Computed values

r2SCAN predicts that a (2 1 1) slab of Ta2WB2 [P4/mbm] has a workfunction of 4.2 eV.